DFT results

gaseous SiCl3(dmp)⁻, doublet, anion of: trichloro(3-dimethylaminopropyl)silane; ωB97X-D3(BJ); θ(C–Si–N): 78 °; smallest Cl–Si–Cl valence angle: 95 °; maximum bond angle θ(Cl-Si-Cl): 163 °; smallest Cl–Si–N bond angle: 83 °; maximum bond angle θ(Cl-Si-N): 177 °